Task: estimate the DFT-HSE06 result for Cd on Ga's site in wurtzite GaN (space group P63mc) (charge 0, spin 1/2, about Cs symmetry, nucleus: Ga with 4 N at 1.91 to 1.95 Å, 4.77 Å from the atom with the most spin, mean of 2 alike).
Answer: ⁶⁹Ga quadrupole coupling constant -8.30 MHz, ηQ 0.12, ∫(ρ↑ − ρ↓) dV over the atom's Voronoi cell 0.000 electrons, s-projected spin magnetization within the atom's PAW sphere -0.001 electrons and d-projected spin magnetization within the atom's PAW sphere 0.001 electrons